r2SCAN ΔSCF on r2SCAN+rVV10 geometries run on AlN(0001) surface with three F atoms per four surface Al atoms, In atom (in C2H6In; bonded to 2 C, and to 2 F of the surface) of reacted InMe3 (split into C2H6In (on Al and F) and CH3 (on Al)), adsorption density 1.00 nm⁻² (remark: its lab check passed, but had no case like this; the slab has an unscreened polarization field; the slab's own field lowers the top's lines by roughly 0.55 eV against the substrate's; its calibration, in a metal, may not carry over; other products may be lower) finished: In 3d5/2 binding energy (referenced to the vacuum level of the adsorbate-free surface, calibrated to one measured line) = 451.85 eV
r2SCAN ΔSCF on r2SCAN+rVV10 geometries run on hydroxyl-terminated bixbyite In2O3(111) with 3.4 bridging OH groups per square nanometer, surface In atom (bonded to 5 O, and to O of the adsorbate; 1.3 Å below the adsorbate-free surface's top heavy atom; one of 3 alike) beside the adsorbed product of the step OH* + H2O2 → OOH* + H2O, adsorption density 0.56 nm⁻² (remark: its calibration, in a metal, may not carry over; the product may have lower forms) finished: In 3d5/2 binding energy (referenced to the vacuum level of the adsorbate-free surface, calibrated to one measured line) = 448.68 eV
PBEsol ΔSCF on r2SCAN+rVV10 geometries run on bare InP(110), surface In atom (bonded to 3 P, and to 2 F of the adsorbate; 2.4 Å below the adsorbate-free surface's top heavy atom) beside reacted ClF3 (split into Cl (on In and P), 2 × F (on In) and F (on P)), coverage 0.68 per nm² (remark: its lab check passed, but had no case like this; its calibration, in a metal, may not carry over; other products may be lower) finished: In 3d5/2 binding energy (referenced to the vacuum level of the adsorbate-free surface, calibrated to one measured line) = 449.26 eV
HSE06 ΔSCF on r2SCAN+rVV10 geometries run on hydroxylated α-Al2O3(0001) surface with 15.3 bridging OH groups per nm², In atom (in CH3In; bonded to C, and to 3 O of the surface) of the adsorbed product of the step O-H* + O-InMe2* → (O)2InMe* + CH4 (earlier: InMe3 binds at O-H and loses Me as CH4), adsorption density 0.73 nm⁻² (remark: its lab check passed, but had no case like this; its calibration, in a metal, may not carry over; the product may have lower forms) finished: In 3d5/2 binding energy (referenced to the vacuum level of the adsorbate-free surface, calibrated to one measured line) = 448.60 eV